First-principles data

compound & system & method & remark & reaction energy (each species adsorbed separately) [eV] \\
\hline
the reaction CF3C(O)2CHC(CF3)O* → hfac* + O* on Ru(0001) & hfac: hexafluoroacetylacetonate & RPBE//rev-vdW-DF2 & not checked against measurements & -0.98 \\
surface reaction Mo(CH$_{2}$CHCH$_{2}$)(CO)_ads → Mo(CO)_ads + CH$_{2}$CHCH$_{2}$_ads over Mo(110) & - & optB88-vdW//rev-vdW-DF2 & this method puts whole depositions too far uphill & 0.28 \\